First-principles data

compound & space group & case & functional & remark & result \\
\hline
AlSc & No. 221 & Sc-rich by 0.2 at.% & r2SCAN + transition-state theory with r2SCAN vibrations & this method missed its lab check on diffusion in compounds; a lower path may exist & Arrhenius activation energy at 300 °C of the net-transport (not tracer) diffusivity of Sc 2.65 eV; log10 of the net-transport (not tracer) diffusivity of Sc in cm²/s at 100 °C -35.1; log10 of the net-transport (not tracer) diffusivity of Sc in cm²/s at 300 °C -23.4; log10 of the net-transport (not tracer) diffusivity of Sc in cm²/s at 400 °C -19.9; prefactor of the net-transport (not tracer) diffusivity of Sc 0.8 cm²/s; activation volume of the net-transport (not tracer) diffusivity of Sc 1.23 atomic volumes \\
scandium monosilicide (ScSi) & No. 63 & at stoichiometry & RPBE + transition-state theory with r2SCAN vibrations & the same calculation in r2SCAN missed its lab check on diffusion in compounds; a lower path may exist & Arrhenius activation energy at 300 °C of the net-transport (not tracer) diffusivity of Sc (along a) 4.03 eV; log10 of the net-transport (not tracer) diffusivity of Sc in cm²/s at 100 °C (along a) -54.7; log10 of the net-transport (not tracer) diffusivity of Sc in cm²/s at 300 °C (along a) -35.7; log10 of the net-transport (not tracer) diffusivity of Sc in cm²/s at 400 °C (along a) -30.4 \\